[LAK on r2SCAN geometries] InGaZnO4 (amorphous), O atom (bonded to 2 Ga and 1 Zn; 3.53 Å from the defect) at interstitial H (charge +1; as a hydroxyl; nearest metals Ga at 2.5 Å, Zn at 2.5 Å, Zn at 2.5 Å, Zn at 2.6 Å and Ga at 3.0 Å) (remark: such values missed their lab check; a learned potential made the glass): ¹⁷O NMR quadrupolar coupling parameter C_Q = 4.81 MHz